Calculated properties

compound; symmetry; system; functional; result
Al3Pt2; P63/mmc, No. 194; -; HSE06; density of states within about 0.2 eV of the Fermi level 0.348 states/eV per atom
As2BaO8Ti; P-3, No. 147; +4.5% biaxial strain in the (0001) plane; HSE06+BSE; "binding energy of the lowest direct exciton 0.809 eV; refractive index at 589 nm with excitons 2.068"